{"compound": "tetragonal ordered AlP₀.₈As₀.₂ (100)", "space_group": "I4̄, no. 82", "system": "17.6 Å film", "method": "HSE06 hybrid DFT", "electron affinity [eV]": 4.4}